DFT results

| crystal | symmetry | theory | unscreened plasma frequency [eV] | Fermi-surface rms average of vF [×10⁵ m/s] | resistivity–mean free path product (ρλ) [×10⁻¹⁶ Ω m²] | lowest plasma frequency ωp [eV] | maximum Drude plasma frequency [eV] | ρ0λ along the best axis [×10⁻¹⁶ Ω m²] |
|---|---|---|---|---|---|---|---|---|
| La3AgIn3Ge2 | P-62m, #189 | DFT-r2SCAN | 2.56 | 3.35 | 27.6 | 2.38 | 2.65 | 26.3 |